compound  space group  method  average volume per atom [A^3/atom]
AgHV2O6  R3  PET-MAD-S 1.6 (machine-learned potential)  10.7